{"formula": "Cs2MoLiF6", "sg": "Fm-3m", "xc": "MACE-MPA-0 (machine-learned potential)", "remark": "doubtful: the cell is unstable against strain in DFT", "second-order elastic constant C11 [GPa]": 30.93, "second-order elastic constant C12 [GPa]": 32.85, "second-order elastic constant C44 [GPa]": 26.59}
{"formula": "RuCu9Al2", "sg": "P-3m1", "xc": "SevenNet-0 (machine-learned potential)", "second-order elastic constant C11 [GPa]": 189.4, "second-order elastic constant C12 [GPa]": 111.3, "second-order elastic constant C13 [GPa]": 83.50, "second-order elastic constant C33 [GPa]": 194.8, "second-order elastic constant C44 [GPa]": 13.74}
{"formula": "W4RuNi", "sg": "R-3m", "xc": "SevenNet-l3i5 (machine-learned potential)", "remark": "doubtful: it relaxed to a cell whose proportions differ from the given one's by over 8%", "second-order elastic constant C11 [GPa]": 326.7, "second-order elastic constant C12 [GPa]": 296.4, "second-order elastic constant C13 [GPa]": 286.7, "second-order elastic constant C33 [GPa]": 381.4, "second-order elastic constant C44 [GPa]": -4.60}
{"formula": "ZnSnO2", "sg": "P4mm", "xc": "PBE+D3(BJ)", "remark": "doubtful: the cell is unstable against strain in DFT", "second-order elastic constant C11 [GPa]": 90.61, "second-order elastic constant C12 [GPa]": 83.86, "second-order elastic constant C13 [GPa]": 9.66, "second-order elastic constant C33 [GPa]": 20.52, "second-order elastic constant C44 [GPa]": -5.17}
{"formula": "SrMg2SnH8", "sg": "P-3m1", "xc": "PET-OMat-S (machine-learned potential)", "second-order elastic constant C11 [GPa]": 23.78, "second-order elastic constant C12 [GPa]": 22.25, "second-order elastic constant C13 [GPa]": 18.60, "second-order elastic constant C33 [GPa]": 52.83, "second-order elastic constant C44 [GPa]": 0.95}
{"formula": "LaAl6", "sg": "Pm-3m", "xc": "MACE-MPA-0 (machine-learned potential)", "remark": "doubtful: the cell is unstable against strain in DFT", "second-order elastic constant C11 [GPa]": 57.97, "second-order elastic constant C12 [GPa]": 25.32, "second-order elastic constant C44 [GPa]": -35.21}
{"formula": "Mn2Ag4GaPb", "sg": "R-3m", "xc": "PET-OMat-S (machine-learned potential)", "second-order elastic constant C11 [GPa]": 114.3, "second-order elastic constant C12 [GPa]": 63.55, "second-order elastic constant C13 [GPa]": 54.34, "second-order elastic constant C33 [GPa]": 101.6, "second-order elastic constant C44 [GPa]": 8.11}
{"formula": "BaClI", "sg": "F-43m", "xc": "MACE-MPA-0 (machine-learned potential)", "second-order elastic constant C11 [GPa]": 43.24, "second-order elastic constant C12 [GPa]": 17.80, "second-order elastic constant C44 [GPa]": -3.79}
{"formula": "Pd4GeGa", "sg": "P-6m2", "xc": "MACE-MPA-0 (machine-learned potential)", "second-order elastic constant C11 [GPa]": 179.5, "second-order elastic constant C12 [GPa]": 196.8, "second-order elastic constant C13 [GPa]": 101.2, "second-order elastic constant C33 [GPa]": 197.4, "second-order elastic constant C44 [GPa]": 23.33}
{"formula": "cuprite-type silver oxide", "xc": "r2SCAN", "second-order elastic constant C11 [GPa]": 83.67, "second-order elastic constant C12 [GPa]": 82.36, "second-order elastic constant C44 [GPa]": -0.89}
{"formula": "InCuSc2O4", "sg": "P-6m2", "case": "at the lattice parameters of InCuGa2O4", "xc": "PBE", "second-order elastic constant C11 [GPa]": 294.2, "second-order elastic constant C12 [GPa]": 118.5, "second-order elastic constant C13 [GPa]": 122.4, "second-order elastic constant C33 [GPa]": 475.0, "second-order elastic constant C44 [GPa]": 14.35}
{"formula": "Ca2TiSnO6", "sg": "Fm-3m", "xc": "PBEsol", "remark": "doubtful: the cell is unstable against strain in DFT", "second-order elastic constant C11 [GPa]": 332.4, "second-order elastic constant C12 [GPa]": 96.12, "second-order elastic constant C44 [GPa]": -324.9}
{"formula": "In2GaNAs2", "sg": "P3m1", "xc": "PET-OMAD-S (machine-learned potential)", "second-order elastic constant C11 [GPa]": 37.46, "second-order elastic constant C12 [GPa]": 95.80, "second-order elastic constant C13 [GPa]": 46.71, "second-order elastic constant C33 [GPa]": 145.0, "second-order elastic constant C44 [GPa]": 23.19}
{"formula": "NiCu2", "sg": "Fm-3m", "xc": "SevenNet-l3i5 (machine-learned potential)", "second-order elastic constant C11 [GPa]": 129.8, "second-order elastic constant C12 [GPa]": 134.8, "second-order elastic constant C44 [GPa]": 2.67}
{"formula": "Cs2AgAlH6", "sg": "Fm-3m", "xc": "PBEsol", "remark": "doubtful: the cell is unstable against strain in DFT", "second-order elastic constant C11 [GPa]": -554.8, "second-order elastic constant C12 [GPa]": 334.8, "second-order elastic constant C44 [GPa]": 35.67}
{"formula": "Ga4AlNAs4", "sg": "R3m", "xc": "SevenNet-0 (machine-learned potential)", "second-order elastic constant C11 [GPa]": 66.94, "second-order elastic constant C12 [GPa]": 93.52, "second-order elastic constant C13 [GPa]": 38.30, "second-order elastic constant C33 [GPa]": 106.7, "second-order elastic constant C44 [GPa]": 22.08}
{"formula": "tetragonal BaC2", "sg": "I4/mmm", "xc": "r2SCAN", "remark": "doubtful: the cell is unstable against strain in DFT", "second-order elastic constant C11 [GPa]": 73.05, "second-order elastic constant C12 [GPa]": 32.37, "second-order elastic constant C13 [GPa]": 13.93, "second-order elastic constant C33 [GPa]": 143.1, "second-order elastic constant C44 [GPa]": -0.97}
{"formula": "PtCuAl", "sg": "F-43m", "xc": "PET-OMat-S (machine-learned potential)", "second-order elastic constant C11 [GPa]": 128.1, "second-order elastic constant C12 [GPa]": 138.2, "second-order elastic constant C44 [GPa]": -17.03}
{"formula": "CdSiN2", "sg": "P3m1", "case": "at the lattice parameters of ZnSiN2", "xc": "PBEsol", "second-order elastic constant C11 [GPa]": 225.5, "second-order elastic constant C12 [GPa]": 324.6, "second-order elastic constant C13 [GPa]": 267.8, "second-order elastic constant C33 [GPa]": 619.7, "second-order elastic constant C44 [GPa]": -950.4}
{"formula": "KNaPbN2", "sg": "P-4m2", "xc": "PET-MAD-S 1.6 (machine-learned potential)", "second-order elastic constant C11 [GPa]": 73.81, "second-order elastic constant C12 [GPa]": 40.96, "second-order elastic constant C13 [GPa]": 24.05, "second-order elastic constant C33 [GPa]": 62.40, "second-order elastic constant C44 [GPa]": -8.26}
{"formula": "ScBN2", "sg": "P-6m2", "xc": "PET-OMat-S (machine-learned potential)", "remark": "doubtful: the cell is unstable against strain in DFT", "second-order elastic constant C11 [GPa]": -5077, "second-order elastic constant C12 [GPa]": 5518, "second-order elastic constant C13 [GPa]": 105.2, "second-order elastic constant C33 [GPa]": 241.7, "second-order elastic constant C44 [GPa]": 102.2}
{"formula": "Al2CaS4", "sg": "Fd-3m", "xc": "PET-OMAD-S+D3(BJ) (machine-learned potential)", "second-order elastic constant C11 [GPa]": 82.11, "second-order elastic constant C12 [GPa]": 95.84, "second-order elastic constant C13 [GPa]": 66.90, "second-order elastic constant C33 [GPa]": 108.0, "second-order elastic constant C44 [GPa]": -7.82}
{"formula": "nickel", "sg": "Im-3m", "xc": "SevenNet-l3i5 (machine-learned potential)", "remark": "doubtful: the cell is unstable against strain in DFT", "second-order elastic constant C11 [GPa]": 195.9, "second-order elastic constant C12 [GPa]": 240.4, "second-order elastic constant C44 [GPa]": 146.5}
{"formula": "Pt2ReGa", "sg": "Fm-3m", "xc": "SevenNet-0 (machine-learned potential)", "remark": "doubtful: the cell is unstable against strain in DFT", "second-order elastic constant C11 [GPa]": 165.6, "second-order elastic constant C12 [GPa]": 242.8, "second-order elastic constant C44 [GPa]": -198.0}